Simulation summary

ordered Hg0.25Zn0.75O [Pmn2_1] / r2SCAN / volume: 13.1 Å³ per atom
Cu5As2 [Ibam], (021) surface / r2SCAN / work function: 4.85 eV
TbPdAs [Pnma] / r2SCANh / volume: 19.2 Å³ per atom
BaCoO2 [P3121] / r2SCAN+rVV10 / density: 5.81 g/cm³ / energy above competing phases: 28 meV/atom / cohesive energy: 5.27 eV/atom
K2SnP2 [Ibam], gap: HSE06, wavelength: 589, thickness: 500 / r2SCAN+rVV10 with independent particles and HSE06's gap / spread of the onset of absorption between polarisations: 0.14 eV / absorption coefficient at 589 nm: 0.00 per μm / limiting solar efficiency of a film 500 nm thick: 11.3 % / electronic permittivity by independent particles: 5.80
Zr2VAl3 [R-3m] / r2SCAN / shear modulus: 94 GPa / Young's modulus: 223 GPa
B8 aluminum arsenide (10-11) surface / r2SCAN / work function: 5.04 eV
MgBeTe2 [I-42d] / HSE06 / calculated least direct gap: 2.90 eV / calculated band gap with spin-orbit coupling: 2.61 eV
orthorhombic CaGe2O5 / HSE06 / calculated least direct gap: 4.88 eV / calculated band gap with spin-orbit coupling: 4.88 eV
Na2Hf3Te6 [C2/m] / r2SCAN+rVV10 / formation energy: -1.00 eV per atom
Cs3AuSi4 [Pmmn] / r2SCAN / bulk modulus: 20 GPa
CsDyW2O8 [C2/c], (110) surface / r2SCAN+rVV10 (remark: 4f levels left out) / semilocal ionisation energy: 6.11 eV / semilocal electron affinity: 2.24 eV
Pd3Zn [Pm-3m], (111) surface / r2SCAN / surface energy: 1.36 J/m²
Mn4FeGa [Cmmm], nonmagnetic calculation / r2SCAN / volume: 10.9 Å³ per atom
Ag3GeTe4 [I-42m] / r2SCAN+rVV10 / calculated band gap: 0.00 eV
CsPbIBr2 [P4/mbm] / r2SCAN+rVV10 / formation energy: -1.37 eV per atom
Sc5O2 [C2/c] / r2SCAN+rVV10 / elongation of the equilibrium shape: 1.17 / flatness of the equilibrium shape: 1.003 / share of the equilibrium shape on its main form of face: 27 % / mean surface energy of the equilibrium shape: 1.40 J/m² / formation energy of a 5 nm particle: -1.644 eV per atom / sphericity of the equilibrium shape: 0.94
Ba2Ru7O18 [P-1], N interstitial defect / r2SCAN / volume that one added N atom takes up: 10.4 Å³ / change of the cell's net moment with one N atom added: 1.11 μB
TlAg3Ga20S32 [C2], nonmagnetic calculation / HSE06 / calculated band gap: 2.03 eV
Bi2In2Se5 [P3m1] / r2SCAN+rVV10 / volume: 29.3 Å³ per atom
PbSb2O6-type calcium metaantimonate / r2SCAN / density: 5.23 g/cm³ / energy above competing phases: -79 meV/atom / cohesive energy: 4.73 eV/atom
Ti5Rh6Al (100) surface [Immm] / r2SCAN / surface energy: 2.25 J/m²
V3SiC [Cmcm], substrate: Cu(111) / r2SCAN / strain at the best simple match to Cu(111): 17.0 % / smallest cell that fits Cu(111) within 2%: 44 Å²
Er3CuAl3Ge2 [P-62m], (21-30) surface / r2SCAN / surface energy: 1.31 J/m²
Ti6ON5 [C2/m], neutral N-site vacancy, N-rich / r2SCAN / formation energy: 3.22 eV
HgCdTeS [R3m], Zn interstitial defect / a hydrogen-like model (on r2SCAN+rVV10's band mass) (remark: a hydrogen-like estimate) / defect's donor level, below the conduction-band bottom: 0.01 eV / defect's deepest level, from the nearer band edge: 0.03 eV
La2ZnSnO6 [P21/c] / HSE06 / calculated band gap: 4.74 eV
BaZnBi2 [I4/mmm], face: (0 0 1) / r2SCAN+rVV10 / share of the equilibrium shape on {001}: 1 %
Mg3HfRh4 [P4/mmm] / r2SCAN / formation energy: -0.74 eV per atom
NaVF6 [C2/m] / r2SCAN / net magnetic moment: 0.00 μB per atom
C54 titanium disilicide (111) surface / PBEsol / surface energy: 1.89 J/m²
Cu4S3I (0001) surface [P3m1], slab: large / the study of adsorption in HSE06+D4 (starting from r2SCAN+rVV10's structures) / adsorption energy of CO by HSE06+D4: -0.72 eV